Computed values

tetragonal Ca<sub>2</sub>NiAgC [P4/mmm], V<sub>Ag</sub><sup>0</sup>, 30-atom cell, μ<sub>i</sub> = μ<sub>i</sub>(pure element) | rev-vdW-DF2 (remark: doubtful: it includes the strain energy of another functional's geometry) | ΔE<sub>f</sub> 0.6 eV
trigonal Mo<sub>2</sub>V<sub>2</sub>S<sub>7</sub>Te [P3m1], Te<sub>S</sub><sup>0</sup> (site 6 of 7), 36-atom cell, μ<sub>i</sub> = μ<sub>i</sub>(pure element) | DFT (r2SCAN) (remark: doubtful: it includes the strain energy of another functional's geometry) | ΔE<sub>f</sub> 1.1 eV
orthorhombic Cd<sub>3</sub>ZnSe<sub>3</sub>Te [Pmm2], V<sub>Zn</sub><sup>0</sup>, 32-atom cell, μ<sub>i</sub> = μ<sub>i</sub>(pure element) | hybrid DFT (HSE06) (remark: doubtful: it includes the strain energy of another functional's geometry) | ΔE<sub>f</sub> 3.7 eV
TiMo2Ge6 [C222], neutral Mo vacancy, 36-atom cell, from the pure elements | DFT (LDA) (remark: doubtful: it includes the strain energy of another functional's geometry) | ΔE<sub>f</sub> 1.9 eV
WTi2IrO8 [Cmm2], neutral O vacancy (site 4 of 4), 24-atom cell, from the pure elements | DFT (r2SCAN) | ΔE<sub>f</sub> 4.5 eV
rhombohedral Mg<sub>6</sub>Ga<sub>5</sub>N [R-3c], Ga<sub>Mg</sub><sup>0</sup>, 24-atom cell, μ<sub>i</sub> = μ<sub>i</sub>(pure element) | hybrid DFT (HSE06) (remark: doubtful: it includes the strain energy of another functional's geometry) | ΔE<sub>f</sub> 1.0 eV
trigonal CdZn<sub>3</sub>S<sub>3</sub>Se [P3m1], Zn<sub>Cd</sub><sup>0</sup> (next to 4 S), 48-atom cell, μ<sub>i</sub> = μ<sub>i</sub>(pure element) | DFT-PBEsol | ΔE<sub>f</sub> -0.5 eV
tetragonal Y<sub>2</sub>Pt<sub>3</sub>AlSi<sub>4</sub> [P-4m2], N<sub>i</sub><sup>0</sup>, 30-atom cell, μ<sub>i</sub> = μ<sub>i</sub>(pure element) | PET-OMat-S (machine-learned potential) | ΔE<sub>f</sub> 0.2 eV
tetragonal MgLa<sub>2</sub>Zn<sub>3</sub>Al<sub>4</sub> [P-4m2], V<sub>Zn</sub><sup>0</sup> (4-fold site), 30-atom cell, μ<sub>i</sub> = μ<sub>i</sub>(pure element) | DFT-PBEsol | ΔE<sub>f</sub> 2.2 eV
AgCuZn2 [I-4m2], neutral Zn vacancy (site 2 of 2), 36-atom cell, from the pure elements | DFT (r2SCAN) | ΔE<sub>f</sub> 0.5 eV
trigonal Sr<sub>3</sub>Ag<sub>2</sub>Zn<sub>2</sub>P<sub>4</sub> [P-3m1], V<sub>P</sub><sup>0</sup> (4-fold site), 33-atom cell, μ<sub>i</sub> = μ<sub>i</sub>(pure element) | optPBE-vdW (remark: doubtful: it includes the strain energy of another functional's geometry) | ΔE<sub>f</sub> 2.7 eV
monoclinic FrCuCl<sub>3</sub> [C2/c], V<sub>Fr</sub><sup>0</sup>, 30-atom cell, μ<sub>i</sub> = μ<sub>i</sub>(pure element) | DFT-PBEsol (remark: doubtful) | ΔE<sub>f</sub> 4.4 eV
orthorhombic PbCd<sub>7</sub>S<sub>8</sub> [Amm2], V<sub>Cd</sub><sup>0</sup> (site 3 of 4), 32-atom cell, μ<sub>i</sub> = μ<sub>i</sub>(pure element) | hybrid DFT (HSE06) (remark: doubtful: it includes the strain energy of another functional's geometry) | ΔE<sub>f</sub> 2.9 eV
Ag2MnSbSe4 [Pmn21], neutral Sb vacancy, 32-atom cell, from the pure elements | r²SCAN+rVV10 (remark: doubtful: it includes the strain energy of another functional's geometry) | ΔE<sub>f</sub> 2.4 eV
Nb11Mo [C2/m], neutral Nb vacancy (site 5 of 5), 36-atom cell, Mo-rich | DFT (r2SCAN) | ΔE<sub>f</sub> 3.0 eV
rhombohedral La<sub>4</sub>Te<sub>3</sub>S [R-3m], V<sub>S</sub><sup>0</sup>, 32-atom cell, μ<sub>i</sub> = μ<sub>i</sub>(pure element) | DFT-PBEsol | ΔE<sub>f</sub> 5.1 eV
cubic Ti<sub>2</sub>WNi [Fm-3m], Ni<sub>W</sub><sup>0</sup>, 32-atom cell, μ<sub>i</sub> = μ<sub>i</sub>(pure element) | hybrid DFT (HSE06) (remark: doubtful: it includes the strain energy of another functional's geometry) | ΔE<sub>f</sub> -0.8 eV
PdGeS [Pca21], neutral S vacancy, 24-atom cell, from the pure elements | MACE-MPA-0 (machine-learned potential) | ΔE<sub>f</sub> 1.5 eV
hexagonal Ni<sub>2</sub>InBi [P-6m2], In<sub>Bi</sub><sup>0</sup> (site 1 of 2), 36-atom cell, μ<sub>i</sub> = μ<sub>i</sub>(pure element) | hybrid DFT (HSE06) (remark: doubtful: it includes the strain energy of another functional's geometry) | ΔE<sub>f</sub> -0.2 eV
orthorhombic CrMnSb<sub>2</sub>O<sub>8</sub> [Cmmm], Mn<sub>Sb</sub><sup>0</sup>, 24-atom cell, μ<sub>i</sub> = μ<sub>i</sub>(pure element) | DFT-PBEsol (remark: not the ground state) | ΔE<sub>f</sub> -0.9 eV
rhombohedral CsNaPb<sub>2</sub>Br<sub>6</sub> [R3], V<sub>Br</sub><sup>0</sup> (site 2 of 2), 30-atom cell, μ<sub>i</sub> = μ<sub>i</sub>(pure element) | mBEEF (remark: doubtful: it includes the strain energy of another functional's geometry) | ΔE<sub>f</sub> 3.0 eV
trigonal RbCdInCl<sub>6</sub> [P312], Cl<sub>i</sub><sup>0</sup>, 27-atom cell, μ<sub>i</sub> = μ<sub>i</sub>(pure element) | MACE-MPA-0 (machine-learned potential) | ΔE<sub>f</sub> 0.4 eV
tetragonal La<sub>2</sub>GeMoO<sub>8</sub> [I-4], V<sub>La</sub><sup>0</sup> (site 2 of 2), 24-atom cell, μ<sub>i</sub> = μ<sub>i</sub>(pure element) | DFT-PBEsol | ΔE<sub>f</sub> 13.7 eV
monoclinic V<sub>11</sub>Ir [C2/m], v<sub>V</sub><sup>0</sup> (site 1 of 5), supercell size: 24 atoms, chemical potential limit: V-rich | SOGGA (remark: doubtful: it includes the strain energy of another functional's geometry) | ΔE<sub>f</sub> 3.1 eV
tetragonal Rh<sub>2</sub>AgZn<sub>3</sub> [P4/mmm], Ag<sub>Rh</sub><sup>0</sup>, 24-atom cell, μ<sub>i</sub> = μ<sub>i</sub>(pure element) | DFT (r2SCAN) | ΔE<sub>f</sub> 0.8 eV
orthorhombic InGa<sub>7</sub>P<sub>2</sub>As<sub>6</sub> [Cmm2], Ga<sub>i</sub><sup>0</sup>, 32-atom cell, μ<sub>i</sub> = μ<sub>i</sub>(pure element) | MACE-MPA-0 (machine-learned potential) | ΔE<sub>f</sub> 2.1 eV
triclinic SrYO [P-1], V<sub>O</sub><sup>0</sup> (site 1 of 2), 36-atom cell, μ<sub>i</sub> = μ<sub>i</sub>(pure element) | hybrid DFT (HSE06) (remark: doubtful: it includes the strain energy of another functional's geometry) | ΔE<sub>f</sub> 6.5 eV
trigonal Ga<sub>3</sub>Al<sub>5</sub>N<sub>7</sub>P [P3m1], Al<sub>Ga</sub><sup>0</sup> (site 1 of 3), 48-atom cell, μ<sub>i</sub> = μ<sub>i</sub>(pure element) | BLYP (remark: doubtful: it includes the strain energy of another functional's geometry) | ΔE<sub>f</sub> -2.5 eV
triclinic In<sub>5</sub>Ga<sub>3</sub>As<sub>4</sub>Sb<sub>4</sub> [P1], Ga<sub>In</sub><sup>0</sup> (site 2 of 5), 32-atom cell, μ<sub>i</sub> = μ<sub>i</sub>(pure element) | AM05 (remark: doubtful: it includes the strain energy of another functional's geometry) | ΔE<sub>f</sub> -0.2 eV
cubic TaRh<sub>7</sub> [Fm-3m], Ta<sub>Rh</sub><sup>0</sup> (next to 12 Rh), supercell size: 32 atoms, chemical potential limit: Rh-rich | DFT-PBEsol | ΔE<sub>f</sub> 0.1 eV
tetragonal MgTiGa<sub>2</sub> [P4/mmm], Ti<sub>Ga</sub><sup>0</sup>, 32-atom cell, μ<sub>i</sub> = μ<sub>i</sub>(pure element) | r²SCAN+SOC | ΔE<sub>f</sub> 0.9 eV
tetragonal ScRhCoSi<sub>2</sub> [I-4m2], Si<sub>Co</sub><sup>0</sup>, 25-atom cell, μ<sub>i</sub> = μ<sub>i</sub>(pure element) | DFT (r2SCAN) | ΔE<sub>f</sub> 1.4 eV